{"formula": "CaGe2", "sg": "P-3m1", "case": "Hf substituting for Ca (7-fold site), 1 in 12", "xc": "hybrid DFT (HSE06)", "DOS within ~0.4 eV of E_F [states/eV per atom]": 0.238}
{"formula": "P2Pt5", "sg": "C2/c, no. 15", "xc": "hybrid DFT (HSE06)", "DOS within ~0.4 eV of E_F [states/eV per atom]": 0.310}
{"formula": "CK", "sg": "I41/acd, no. 142", "case": "P substitutional on C, substituted fraction x = 1/16", "xc": "Hartree-Fock", "remark": "doubtful: the cell isn't fully relaxed", "calculated largest spacing between adjacent energy levels near the Fermi level [eV]": 7.097, "calculated ε(lowest unoccupied) − ε(highest occupied) [eV]": 7.097}
{"formula": "B3FeMn", "sg": "Cmcm, no. 63", "case": "(001) surface plane, film 7.4 angstroms in thickness", "xc": "hybrid DFT (HSE06)", "DOS within ~0.2 eV of E_F [states/eV per atom]": 0.194, "spin polarization near the Fermi level [%]": 8.34, "highest spin moment of any atom [Bohr magnetons]": 3.381}
{"formula": "Se4TaW", "sg": "Pmma, no. 51", "case": "neutral Se vacancy (next to 2 Ta and 1 W), 24-atom host supercell, chemical potentials taken from the elemental phases", "xc": "PET-OMAD-S (machine-learned potential)", "remark": "doubtful: it includes the strain energy of another functional's geometry", "formation energy [eV]": 3.35}
{"formula": "AsCsZn", "sg": "C2/m, no. 12", "xc": "DFT (PBEsol)", "atomic volume [Å³/atom]": 31.7}
{"formula": "Al2CuIr", "sg": "Fm-3m, no. 225", "case": "neutral Al vacancy, 32-atom supercell", "xc": "r²SCAN+rVV10+SOC", "DOS within ~0.4 eV of E_F [states/eV per atom]": 0.356}
{"formula": "Co2O6SnTi", "sg": "R3, no. 146", "xc": "DFT (r2SCAN)", "E_form [eV/atom]": -2.01}
{"formula": "PdTe4V", "sg": "Cm, no. 8", "case": "atomically thin sheet, 2L", "xc": "HSE03", "magnetization M [μB per atom]": 0.18}
{"formula": "Br2Cl2Hf", "sg": "P2/c, no. 13", "case": "La substitutional on Hf, substituted fraction x = 1/6", "xc": "HSE06+D3(BJ)", "substitution energy E_sub [eV]": 0.28}
{"formula": "lutetium polonide", "sg": "Fm-3m, no. 225", "xc": "DFT (r2SCAN)", "DOS within ~0.2 eV of E_F [states/eV per atom]": 0.649, "⟨v_F⟩ [10⁵ m/s]": 7.150}
{"formula": "BiCaMg", "sg": "I4/mmm, no. 139", "case": "(100) surface plane, film 4.5 angstroms in thickness", "xc": "PET-OMat-S (machine-learned potential)", "surface energy [J/m^2]": 0.59}
{"formula": "Al4Ir3Pt", "sg": "P4/mmm, no. 123", "case": "(110) surface plane, film 6.2 angstroms in thickness", "xc": "DFT (PBEsol)", "work function [eV]": 5.03}
{"formula": "TiVW", "sg": "P4/nmm, no. 129", "xc": "DFT (PBEsol)", "second-order elastic constant C33 [GPa]": 245.2, "second-order elastic constant C44 [GPa]": 26.96, "polycrystalline Poisson's ratio ν (Hill average)": 0.394, "longitudinal sound velocity v_l (polycrystalline) [km s⁻¹]": 4.744, "S-wave velocity of the polycrystalline material [km s⁻¹]": 1.981, "Debye temperature from elastic constants [K]": 270.9}
{"formula": "Ca2H6Ru", "sg": "Fm-3m, no. 225", "case": "(111) surface plane, film 16.4 angstroms in thickness", "xc": "r²SCAN+D3(BJ)-ATM", "ionization energy [eV]": 4.07}
{"formula": "Co2MgV", "sg": "P4/mmm, no. 123", "case": "(110) surface plane, film 8.1 angstroms in thickness", "xc": "DFT (r2SCAN)", "remark": "doubtful", "work function [eV]": 4.42}
{"formula": "Co6IrPt", "sg": "P-6m2, no. 187", "case": "neutral N interstitial, 24-atom supercell", "xc": "DFT (r2SCAN)", "remark": "doubtful", "cell spin magnetic moment [Bohr magnetons]": 37.12}
{"formula": "Al3CrO8Zn2", "sg": "R-3m, no. 166", "case": "neutral Al-on-Zn antisite defect, 28-atom supercell", "xc": "LDA+U", "cell spin magnetic moment [Bohr magnetons]": 6.969, "highest spin moment of any atom [Bohr magnetons]": 3.527}
{"formula": "AgCrSe3Sr", "sg": "P21/m, no. 11", "case": "Pt substitutional on Ag, substituted fraction x = 1/4", "xc": "PBEsol+DMFT", "maximum dynamically screened moment of a d shell in the paramagnetic state [Bohr magnetons]": 3.289, "largest instantaneous d-shell magnetic moment [Bohr magnetons]": 3.485}
{"formula": "Nb4VMn5", "sg": "P4/mmm", "xc": "DFT (PBEsol)", "remark": "without LO-TO splitting", "maximum zone-center phonon frequency (no LO-TO splitting) [cm-1]": 340}
{"formula": "C11b AlCr2", "case": "Nb substitutional on Al, substituted fraction x = 1/9", "xc": "hybrid DFT (HSE06)", "substitution energy E_sub [eV]": 0.51}
{"formula": "Hg7STe6", "sg": "I-4m2", "xc": "HISS", "calculated largest spacing between adjacent energy levels near the Fermi level [eV]": 0.231, "calculated ε(lowest unoccupied) − ε(highest occupied) [eV]": 0.231}
{"formula": "La4Ir3Cu", "sg": "Pmm2", "xc": "r²SCAN+D3(BJ)-ATM", "DOS within ~0.4 eV of E_F [states/eV per atom]": 0.538}
{"formula": "BGaN2", "sg": "P3m1, no. 156", "xc": "DFT (PBEsol)", "static ε_r": 10.5}
{"formula": "ordered LaNiGe0.5Si0.5", "sg": "P-6m2, no. 187", "case": "Co substitutional on Ni (next to 3 Ge), substituted fraction x = 1/8", "xc": "DFT (r2SCAN)", "DOS within ~0.4 eV of E_F [states/eV per atom]": 0.893}
{"formula": "ordered Si0.5Ge0.5", "sg": "Imm2, no. 44", "case": "neutral Si vacancy (site 3 of 5), Si-rich environment, 32 atoms per supercell", "xc": "DFT (PBEsol)", "formation energy [eV]": 2.81}
{"formula": "Sn3GeS6SeTe", "sg": "Cm", "xc": "DFT (r2SCAN)", "energy relative to the composition-weighted average of Sn4S6SeTe and Ge4S6SeTe in their R3m forms [meV per atom]": 8.098}
{"formula": "HgTe", "sg": "F-43m", "xc": "WC", "calculated ε(lowest unoccupied) − ε(highest occupied) [eV]": 0.000}
{"formula": "Al5As6In", "sg": "R3, no. 146", "case": "neutral In-on-Al antisite defect (site 3 of 3), 24-atom host supercell, chemical potentials taken from the elemental phases", "xc": "DFT (r2SCAN)", "formation energy [eV]": 0.65}
{"formula": "Pt3W", "sg": "Pmmn, no. 59", "case": "(100) surface plane, film 6.8 angstroms in thickness", "xc": "hybrid DFT (HSE06)", "calculated electronic band gap [eV]": 0.00}
{"formula": "CoRu3V4", "sg": "P4/mmm, no. 123", "xc": "DFT (r2SCAN)", "cell length a [Å]": 2.985, "unit-cell parameter c [Å]": 11.75}
{"formula": "γ-PdCl2", "sg": "P21/c", "case": "sheet, 4 layers", "xc": "r²SCAN+rVV10", "reciprocal of the direction-averaged inverse hole effective mass [m_e]": 1.280}